DFT results

Compound	Space group	Functional	Remark	Energy of formation [eV per atom]
trigonal ordered ZrPtSe₂.₅Te₁.₅	P3m1	rev-vdW-DF2	-	-0.8
CaAu4Sb2	R-3m	r²SCAN	-	-0.3
rhombohedral AgTi₄	R3̄m	r²SCAN	-	0.1
tetragonal ZrAgGe	P4/nmm	GGA-PBEsol	-	-0.5
tetragonal LiAlTiSe₄	I4̄	SCAN	-	-1.1
IrRhNi2Al4	R-3m	MS-PBEl	-	-0.9
NbAgGe2	P4/nmm	LDA	-	-0.2
tetragonal MnAgTl₂Te₄	I4̄2m	LDA	doubtful: it includes the strain energy of another functional's geometry	0.1